DFT results

## MnFeP2 in Pmn21, +6.75% shear strain between [001] and [100]
DFT-PBEsol results
avg. NN distance rNN: 2.220 Å
minimum distance from Mn to its nearest neighbors: 2.222 Å
maximum first-shell Mn–neighbour separation r_max: 2.330 Å